Simulation summary

compound	space group	case	functional	remark	volume [Å³ per atom]
Mg₆La₄CuAg	#42	-	hybrid DFT (HSE06)	-	27.0
Sr₂RuAlO₆	#225	+0.5% biaxial strain parallel to (001)	DFT (r2SCAN)	not the ground state	11.5
MgCd2Zn2O5	R3m	-	SevenNet-0+D3(BJ) (machine-learned potential)	-	13.8
LiIrSe₂	#166	+3% biaxial strain parallel to (11-20)	DFT (LDA)	-	18.2